Simulation summary

* 4H-SiC in P6<sub>3</sub>mc, hexagonal, substitutional Re impurity at the Si site (Re<sub>Si</sub>), 4H structure, charge state -1, at the silicon site coordinated by 4 carbon atoms at 1.89 to 1.90 Å: DFT (r2SCAN) (remark: such values missed their lab check; the frozen core may make Si's shifts 10 to 20% too large) initial-state Si 2p core-level binding energy shift relative to the pristine crystal for an atom 3.0 Å from the defect center -0.48 eV, initial-state chemical shift of the Si 2p binding energy with respect to the defect-free host, averaged over 8 atoms located 3.1 Å from the center of the defect -0.49 eV, initial-state chemical shift of the Si 2p binding energy with respect to the defect-free host, averaged over 2 atoms located 3.2 Å from the center of the defect -0.46 eV